Calculated properties

- Si: the Si(001) surface with 1 Al, 2 O and 1 H added, structure 23df06: PBEsol ΔE vs. initial structure 0.25 eV
- HfO2: polar orthorhombic HfO2 with 1 O, 1 Y and 2 H added, and 1 Hf removed, in charge state +1, structure d3e246: PBEsol ΔE vs. initial structure -0.23 eV